Calculated properties

compound, space group, method, V/N [Å^3/atom]
ordered LiI₀.₇₅Br₀.₂₅, I4̄2m, GGA-PBE, 31.3
Li2EuSiS4, I-42m, r²SCAN, 20.0